Computed values

CsAlH4 (cesium aluminum hydride) in Pnma, no. 62 by r2SCAN meta-GGA -> calculated Eg 5.51 eV
Rb2WI6 in I4/m by HSE06 hybrid DFT -> calculated Eg 1.05 eV
AtBr4K in I4/mcm, no. 140 by HSE06 hybrid DFT -> calculated Eg 2.77 eV
Zn2SnF6 in P-31m by HSE06 hybrid DFT -> calculated Eg 4.48 eV
BaPdAu2 intermetallic in R-3m, no. 166 by HSE06 hybrid DFT -> calculated Eg 0.00 eV
As6O13 in P21/m, no. 11 by HSE06 hybrid DFT -> calculated Eg 2.94 eV
MgAl10O16 (magnesium aluminum oxide) in R3m, no. 160 by HSE06 hybrid DFT -> calculated Eg 6.57 eV
Li4TiIrO6 in C2 by HSE06 hybrid DFT -> calculated Eg 1.47 eV
Ra2PtH6 (radium platinum hydride) in Cmce, no. 64 by HSE06 hybrid DFT -> calculated Eg 2.99 eV
SrY2Ag3 intermetallic in P4/mmm, no. 123 by r2SCAN meta-GGA -> calculated Eg 0.00 eV
ZnSnGe2O6 in C2/c by HSE06 hybrid DFT -> calculated Eg 3.33 eV
CaO8P2Sn in C2/c, no. 15 by HSE06 hybrid DFT -> calculated Eg 5.63 eV
Sm3AuO6 (samarium gold oxide) in P-1, no. 2 by HSE06 hybrid DFT (remark: 4f levels left out) -> calculated Eg 3.49 eV
BaAg8Al4 intermetallic in I4/mmm, no. 139 by r2SCAN meta-GGA -> calculated Eg 0.00 eV
Cs2Zn2PuTe4 (cesium zinc plutonium telluride) in C2/m, no. 12 by HSE06 hybrid DFT -> calculated Eg 0.00 eV
Ti4CoBi2 in I4/mcm by r2SCAN meta-GGA -> calculated Eg 0.00 eV
KPuVO5 (potassium plutonium vanadium oxide) in C2/c, no. 15 by r2SCAN+U -> calculated Eg 1.35 eV
TlGa3Cl8 (thallium gallium chloride) in C2/m, no. 12 by HSE06 hybrid DFT -> calculated Eg 4.81 eV
Cs2NaS4Sb in Fddd, no. 70 by r2SCAN+rVV10 -> calculated Eg 2.51 eV
MnO8Sb2V in Cmmm, no. 65 by HSE06 hybrid DFT -> calculated Eg 2.34 eV
half-Heusler InLiSi by HSE06 hybrid DFT -> calculated Eg 0.53 eV
CuCrTiS4 (copper chromium titanium sulfide) in Cm, no. 8 by HSE06 hybrid DFT -> calculated Eg 0.60 eV
Tl2SbBr5 in C2 by HSE06 hybrid DFT -> calculated Eg 2.00 eV
LaEuH5 (lanthanum europium hydride) in I41md, no. 109 by HSE06 hybrid DFT -> calculated Eg 0.00 eV
TiC5H5Cl3 in P21/m, no. 11 by r2SCAN+rVV10 -> calculated Eg 2.79 eV
La2CuRuO6 (lanthanum copper ruthenium oxide) in C2/m, no. 12 by HSE06 hybrid DFT -> calculated Eg 1.28 eV
Ba2Cu3ScO6 in P4/mmm by r2SCAN meta-GGA -> calculated Eg 0.32 eV
InGa2Sn2 in P4/mbm by r2SCAN meta-GGA -> calculated Eg 0.00 eV
I4Rb2Se in I4/mmm, no. 139 by HSE06 hybrid DFT -> calculated Eg 2.32 eV
KLiCu2Cl4 (potassium lithium copper chloride) in I222, no. 23 by HSE06 hybrid DFT -> calculated Eg 3.55 eV
V3Te2 (vanadium telluride) in I4/mmm, no. 139 by HSE06 hybrid DFT -> calculated Eg 0.00 eV
Ra2ZnBi2 intermetallic in Ibam, no. 72 by HSE06 hybrid DFT -> calculated Eg 0.78 eV